Computed values

According to TM, boron nitride (F-43m) (+3.6% uniaxial deformation along [001]) has a strain energy per atom of 16.70 meV per atom and a stress along the uniaxial loading direction (positive for tension) of 26.01 GPa.

According to DFT (PBEsol), wurtzite CdSe (P63mc) (+2.25% shear strain between [1-100] and [0001]) has a strain energy per atom of 0.572 meV per atom and a shear stress τ of 0.289 GPa.

At the r2SCAN meta-GGA level, CaMg2Bi2 (P-3m1) (+1.5% biaxial strain in the (0001) plane) shows a strain energy per atom of 3.662 meV per atom and an avg. in-plane stress (+ = tension) of 1.289 GPa.

At the TPSS level, SnSi₇ (P-4m2) (+1% biaxial strain parallel to (001)) shows a strain energy per atom of 1.943 meV per atom and an avg. in-plane stress (+ = tension) of 1.459 GPa.